First-principles data

PBEsol predicts that orthorhombic Ca₃Pt₃NiPd₂Ge₆ in F222 (remark: doubtful: the cell and its end members may not have kept one structure) has a formation energy referenced to the I4̄m2 phases of CaPtPdGe₂ and CaPtNiGe₂ of -6.042 meV atom⁻¹.